Crystal; Space group; System; Functional; Remark; Result
WO2Cl2 + Si2H6 → WO(SiH3O)(SiH3)Cl2 (addition, gas phase); -; -; PW6B95-D3(BJ)//ωB97X-D3(BJ); not checked against measurements; H(products) − H(reactants) at 298 K -71.2 kJ mol⁻¹
gas-phase dissociative ionization e⁻ + Nb(vinyl)F4 → Nb(vinyl)F3 + F⁺ + 2 e⁻; -; -; PBE0-D3(BJ)//ωB97X-D3(BJ); not checked against measurements; thermodynamic threshold energy at 0 K 22.60 eV
hydroxylated β-Ga2O3(010), with 5.8 terminal OH and 5.8 bridging OH per nm²; -; etch step HBr(g) → Br (on 1 Ga) + H (on 1 OH) (HBr splitting its H-Br bond, starting over Ga and O), 1.37 nm² cell; rev-vdW-DF2//r²SCAN+rVV10; not checked against measurements; "E_ads = E(surface + reactant) − E(surface) − E(reactant) -0.29 eV; reaction energy from separated reactants to product -1.11 eV; energy of the same dissociation (from the separated reactants to its lowest product found, which may be bonded otherwise than in the equation) -1.25 eV"
HfSiO4; I41/amd; vacancy of Hf, net spin 1 μB at charge +1 and 0 μB at charge 0; DD-r²SCAN; "the carrier changes its orbital on the way; such barriers missed their lab check, and real ones can be far lower"; Marcus hole-capture barrier, q = 0 0.01 eV
a-InGaZnO4 at a low density of 5.24 g/cm³; -; 24 Ga atoms, sample 7, generated by quenching, no defect introduced; r²SCAN with semicore states; "such values missed their lab check; a learned potential made the glass"; "overall mean magnitude of the ⁷¹Ga NMR quadrupolar coupling C_Q 19.1 MHz; magnitude of the ⁷¹Ga quadrupole coupling constant C_Q averaged over the 22 atoms with 4 O nearest neighbors 19.2 MHz"
1.56 at.% Te-substituted Si (Fd-3m, impurity density 7.7×10²⁰ cm⁻³); -; host at its undoped r2SCAN lattice constants, with an ordered array of neutral impurities; DFT (r2SCAN); not checked against measurements; (EF − E_CBM)_SOC − (EF − E_CBM)_noSOC for the rigid-band pristine host with the same number of electrons 0.000 eV
In2O3 in the amorphous state; -; In atom (bonded to 4 O at 2.01 to 2.06 Å), sample 4, generated by quenching, no defect introduced; LAK on r²SCAN geometries; "such values missed their lab check, which had only other elements; a learned potential made the glass"; ¹¹⁵In C_Q 101 MHz
cubic AlAs; F-43m; sheared along [11-2] on (111), cell otherwise free to relax; RPBE; -; "Cauchy shear stress at 42% shear strain 5.50 GPa; Cauchy shear stress at 45.5% shear strain 5.22 GPa"
the gas-phase oxidative addition MoCl4 + CH3OH → MoH(CH3O)Cl4; -; -; ωB97X-D3(BJ); -; "activation entropy at 298 K and 1 bar relative to the separated reactants on the singlet surface -170.3 J/(mol K); zero-point vibrational energy contribution to the enthalpy of activation from separated reactants along the singlet path -5.8 kJ mol⁻¹"
amorphous SiO2 with 4.1 OH per nm²; -; "O atom (in a molecule with no bond to the surface; bonded to C; one of 6 alike) of intact adsorbed W(CO)6, coverage 0.69 per nm²"; HSE06 ΔSCF on r²SCAN+rVV10 geometries; "its lab check passed, but had no case like this; one small patch, and a learned potential made the glass; the surface is metastable, as it has a lower form"; "O 1s XPS peak position on a binding-energy scale zeroed at the adsorbate-free surface's vacuum level and calibrated with one measured line 539.12 eV; XPS chemical shift of O 1s from the substrate component 0.95 eV"
pair of neutral Li and I atoms in vacuum; -; lowest electronic state obtained, classical binary collision, repulsive part of the potential only, iodine on lithium at rest, incident energy in the lab frame; scalar-relativistic r²SCAN; not checked against measurements; "−(1/N)(dE/dx)_n at E = 1929 eV 445 eV Å²; −(1/N)(dE/dx)_n at E = 5786 eV 697 eV Å²; −(1/N)(dE/dx)_n at E = 19286 eV 971 eV Å²; −(1/N)(dE/dx)_n at E = 57858 eV 1150 eV Å²"
butanal adsorbed on TiN(111), with a full layer of O in the places of the next N, and H on one O in three; -; molecular adsorption, coverage 1.08 nm⁻²; r²SCAN+rVV10; "an idealized termination; at best metastable, as a reacted form is lower in r2SCAN+rVV10"; "Q_Bader(adsorbate), net 0.02 e; work function change upon adsorption -0.20 eV"
gas-phase reaction Hf(CH3)2Cp2 + SiH3NHSiH3 → Hf(N(SiH3)2)(CH3)Cp2 + CH4; -; "second reactant: a molecular model of an imide bridge; surface modeled: silicon nitride"; r²SCAN-D4//ωB97X-D3(BJ); not checked against measurements; H(products) − H(reactants) at 298 K -123.1 kJ mol⁻¹
the aqueous cleavage of the Hf-O bond of Hf(OH)3-OAl(OH)2(H2O) (a cluster model of doped or mixed HfO2) by HF; -; 3 further explicit waters, etchant at 1 mol/L, a path on which the metal first binds the new group; r²SCAN-D4/SMD//B3LYP-D4; "this method missed its lab check; the change with temperature is unreliable; the metal has fewer neighbors than in many solids, so may react far more easily than its film; the metal may hold too few waters; ωB97M-V's barriers on metals are below measured ones; forms with a further bridge, which can be much lower, were left out"; decadic logarithm of the Eyring–Polanyi rate per bond in s⁻¹ at 80 °C with etchant at 1 mol dm⁻³ 5.7
rutile TiO2 with 1 Al for Ti and 1 Ta for Ti in 8 formula units; -; lowest arrangement found, (001) film at +2% biaxial strain, space group Cm, the ideal rutile cell's axes a ≤ b, single domain at 0 K and fixed strain; DFT-LDA; "the same calculation in r2SCAN+rVV10 missed its lab check; the cell is polar, so this may be a frozen ferroelectric's response; undoped rutile TiO2 comes out much too soft"; "average total (electronic + ionic) dielectric constant 115; static εr perpendicular to the film surface 99.7; εa(0) 123; zero-frequency dielectric constant for E ∥ b 123; εc(0) 99.7"
Al(N(CH3)2)2(CH3O) adsorbed on Al-terminated Al3Ta(110); -; -; detailed balance with unit sticking on optB88-vdW//rev-vdW-DF2; the same calculation in rev-vdW-DF2 missed its lab check on binding energies; "common logarithm of the desorption rate coefficient k_des in s⁻¹ at 200 °C -14.4; common logarithm of the desorption rate coefficient k_des in s⁻¹ at 300 °C -8.2; common logarithm of the desorption rate coefficient k_des in s⁻¹ at 400 °C -3.8"